Calculated properties

A Ga atom (bonded to 4 O; to 5 O without the defect; 2.29 Å from the defect) at an O vacancy holding one H (charge +1; as H on metal; the missing O was bonded to 1 In, 1 Ga and 1 Zn; nearest metals In at 1.9 Å, Ga at 2.3 Å, Zn at 2.4 Å, In at 2.8 Å and In at 3.4 Å) in amorphous InGaZnO4 was studied in LAK on r2SCAN geometries (remark: such values missed their lab check; a learned potential made the glass), where its quadrupole coupling C_Q of ⁷¹Ga equals 27.9 MHz.
Within LAK on r2SCAN geometries, a Ga atom (bonded to 4 O; 3.28 Å from the defect) at interstitial H (charge +1; as a hydroxyl; nearest metals Ga at 2.4 Å, Ga at 2.5 Å, Ga at 2.7 Å, Ga at 3.1 Å and Ga at 3.3 Å) in Ga2O3 (amorphous) (remark: such values missed their lab check; a learned potential made the glass; includes a lasting rearrangement of the glass) is found to have a quadrupole coupling C_Q of ⁷¹Ga of -16.2 MHz.
Within HSE06 on r2SCAN geometries, a Ga atom (bonded to 5 O at 1.87 to 1.97 Å) in amorphous oxide with a metal composition of In:Ga:Zn = 2:2:1 (quenched, defect-free, sample ID 6) (remark: such values missed their lab check; a learned potential made the glass) is found to have a quadrupole coupling C_Q of ⁷¹Ga of 16.9 MHz.
Within DFT (r2SCAN), a Ga atom (bonded to 4 O; 3.36 Å from the defect) at interstitial H (charge -1; as a hydroxyl; nearest metals Ga at 2.4 Å, In at 2.6 Å, Zn at 2.9 Å, Ga at 3.1 Å and Ga at 3.3 Å) in amorphous oxide with a metal composition of In:Ga:Zn = 1:1:2 (remark: such values missed their lab check; a learned potential made the glass; metals trap two of the electrons, and in HSE06 such forms are almost never as stable as charge +1; includes a lasting rearrangement of the glass; the sign means little, as η is near 1) is found to have a quadrupole coupling C_Q of ⁷¹Ga of -7.7 MHz and a field-gradient asymmetry η of 0.90.
A Ga atom (neighbours O at 1.85, 1.86 and 1.86 Å; H at 1.61 Å; nearest metal Ga at 3.08 Å; 1.61 Å from the defect) at an O vacancy holding one H (charge +1; as H on metal; the missing O was bonded to 1 In, 2 Ga and 1 Zn; nearest metals Ga at 2.0 Å, Ga at 2.2 Å, Zn at 2.2 Å, In at 2.6 Å and Ga at 2.9 Å) in amorphous oxide with a metal composition of In:Ga:Zn = 2:3:1 was studied in HSE06 on r2SCAN geometries (remark: such values missed their lab check; a learned potential made the glass; includes a lasting rearrangement of the glass), where its quadrupole coupling C_Q of ⁷¹Ga equals 22.8 MHz and its field-gradient asymmetry η equals 0.47.
A Ga atom (bonded to 4 O; 3.17 Å from the defect) at interstitial H (charge -1; as H on metal; nearest metals In at 1.8 Å, Ga at 2.3 Å, Ga at 2.9 Å, In at 3.0 Å and Ga at 3.2 Å) in amorphous ternary oxide containing indium and gallium in a mole ratio of 1 to 1 was studied in HSE06 on r2SCAN geometries (remark: such values missed their lab check; a learned potential made the glass; usually not the lowest form at this charge), where its quadrupole coupling C_Q of ⁷¹Ga equals -9.1 MHz.
A Ga atom (bonded to 4 O at 1.83 to 1.92 Å) in amorphous oxide with a metal composition of In:Ga:Zn = 2:1:1 (quenched, defect-free, sample ID 3) was studied in LAK on r2SCAN geometries (remark: such values missed their lab check; a learned potential made the glass), where its quadrupole coupling C_Q of ⁷¹Ga equals -18.1 MHz.
A Ga atom (bonded to 4 O; 2.55 Å from the defect) (the higher in coupling of 2 such) at interstitial H (charge +1; as a hydroxyl; nearest metals Ga at 2.5 Å, Ga at 2.5 Å, In at 2.6 Å, Ga at 2.9 Å and Ga at 3.3 Å) in amorphous In-Ga-Zn oxide (In:Ga:Zn = 1:2:1) was studied in HSE06 on r2SCAN geometries (remark: such values missed their lab check; a learned potential made the glass), where its quadrupole coupling C_Q of ⁷¹Ga equals 22.7 MHz.
A Ga atom (bonded to 4 O; 3.39 Å from the defect) at an O vacancy holding two H (charge 0; as two H on metals; the missing O was bonded to 3 Ga; nearest metals Ga at 1.6 Å, Ga at 2.0 Å, Ga at 2.1 Å, Ga at 3.5 Å and Ga at 3.5 Å) in amorphous ternary oxide containing gallium and zinc in a mole ratio of 5 to 1 was studied in HSE06 on r2SCAN geometries (remark: such values missed their lab check; a learned potential made the glass), where its quadrupole coupling C_Q of ⁷¹Ga equals 23.5 MHz.
A Ga atom (bonded to 4 O at 1.81 to 1.89 Å) in amorphous oxide with a metal composition of In:Ga:Zn = 1:4:1 (quenched, defect-free, sample ID 1) was studied in HSE06 on r2SCAN geometries (remark: such values missed their lab check; a learned potential made the glass; the sign means little, as η is near 1), where its quadrupole coupling C_Q of ⁷¹Ga equals -15.9 MHz.
Within LAK on r2SCAN geometries, a Ga atom (bonded to 4 O; to 5 O without the defect; 2.36 Å from the defect) at an O vacancy (charge +2; the missing O was bonded to 2 Ga and 2 Zn; nearest metals Zn at 1.6 Å, Zn at 2.1 Å, Ga at 2.4 Å, Ga at 2.9 Å and Zn at 3.1 Å) in amorphous Ga-Zn oxide (Ga:Zn = 1:2) (remark: such values missed their lab check; a learned potential made the glass; includes a lasting rearrangement of the glass) is found to have a quadrupole coupling C_Q of ⁷¹Ga of 12.6 MHz.
A Ga atom (bonded to 4 O; 3.29 Å from the defect) at interstitial H (charge +1; as a hydroxyl; nearest metals In at 2.6 Å, In at 2.7 Å, In at 2.8 Å, In at 2.9 Å and In at 3.0 Å) in amorphous ternary oxide containing indium and gallium in a mole ratio of 3 to 1 was studied in LAK on r2SCAN geometries (remark: such values missed their lab check; a learned potential made the glass; includes a lasting rearrangement of the glass; the sign means little, as η is near 1), where its quadrupole coupling C_Q of ⁷¹Ga equals 20.0 MHz.
A Ga atom (bonded to 4 O at 1.83 to 1.86 Å) (the lower in coupling of 2 such) in amorphous oxide with a metal composition of In:Ga:Zn = 1:3:2 (quenched, defect-free, sample ID 2) was studied in r2SCAN with semicore states (remark: such values missed their lab check; a learned potential made the glass), where its quadrupole coupling C_Q of ⁷¹Ga equals -7.1 MHz.
A Ga atom (neighbours O at 1.86, 1.87, 1.89, 2.07 and 2.21 Å; nearest metal Ga at 2.72 Å; 3.47 Å from the defect) at interstitial H (charge +1; as a hydroxyl; nearest metals Ga at 2.3 Å, Ga at 2.6 Å, Ga at 2.6 Å, Ga at 2.7 Å and Ga at 2.9 Å) in amorphous ternary oxide containing indium and gallium in a mole ratio of 1 to 5 was studied in HSE06 on r2SCAN geometries (remark: such values missed their lab check; a learned potential made the glass), where its quadrupole coupling C_Q of ⁷¹Ga equals 25.6 MHz and its field-gradient asymmetry η equals 0.75.
A Ga atom (bonded to 5 O and 1 H; to 5 O without the defect; 1.78 Å from the defect) at interstitial H (charge -1; as H on metal; nearest metals Zn at 1.6 Å, Ga at 1.8 Å, In at 3.0 Å, Zn at 3.5 Å and In at 3.5 Å) in amorphous oxide with a metal composition of In:Ga:Zn = 2:1:2 was studied in DFT (r2SCAN) (remark: such values missed their lab check; a learned potential made the glass; usually not the lowest form at this charge; includes a lasting rearrangement of the glass; the sign means little, as η is near 1), where its quadrupole coupling C_Q of ⁷¹Ga equals 9.0 MHz and its field-gradient asymmetry η equals 0.93.
Within DFT (r2SCAN), a Ga atom (bonded to 4 O; 3.78 Å from the defect) at an O vacancy (charge +2; the missing O was bonded to 2 In and 1 Ga; nearest metals In at 2.3 Å, In at 2.3 Å, Ga at 2.4 Å, Zn at 2.6 Å and Zn at 3.4 Å) in amorphous oxide with a metal composition of In:Ga:Zn = 4:2:3 (remark: such values missed their lab check; a learned potential made the glass) is found to have a quadrupole coupling C_Q of ⁷¹Ga of 15.8 MHz and a field-gradient asymmetry η of 0.16.